DFT results

formula, space group, case, method, remark, result
CoTeBr, Pmmn, "two-dimensional (2D) nanosheet, number of layers: 1", PBEsol+SOC, -, calculated band gap 0.00 eV
Sn2Ge2BSi7, Cm, far pair, r2SCAN-L, -, calculated gap between filled and empty levels 0.000 eV
Cr5Al, P4/mmm, "(101) surface, 8.2 Å film", BLYP, doubtful, work function 3.12 eV
Cu2CaSi, P63/mmc, "silver substituting for copper, 1/16 substitution", r2SCAN+D3(BJ), doubtful, density of states within about 0.4 eV of the Fermi level 0.312 states/eV per atom
Al2B6P2Sb5As, Cm, -, DFT-PBEsol, -, volume 18.0 Å³/atom
AlB2-type TiB2, -, "selenium substituting for boron, 1/16 substitution", DFT-r2SCAN, -, lattice constant a 3.092 Å; lattice constant c 3.280 Å; mean distance from the doped site to its 3 nearest neighbours 1.995 Å; change in volume per atom 5.986 %
BaAgSbSe3, P21/m, "(010) surface, 4.2 Å film", DFT-PBEsol, -, mean distance to the nearest neighbour 2.658 Å; distance between the film's outermost nuclei 2.692 Å; shortest distance between two atoms 2.549 Å
ZnPtSr, P4/nmm, -, r2SCAN+SOC, -, volume 22.8 Å³/atom